Calculated properties

Within PBE0, the C–F complex (C$_\text{O}$–F$_\text{i}$) in monoclinic HfO$_{2}$ (remark: C_O–F_i(+3) can rearrange into a lower defect; C_O–F_i can rearrange into a lower defect; F_i can rearrange into a lower defect) is found to have a complex binding energy (energy cost of separating the pair) for (C$_\text{O}$-F$_\text{i}$)$^{3+}$ from C$_\text{O}^{4+}$ + F$_\text{i}^{-}$ of 2.42 eV.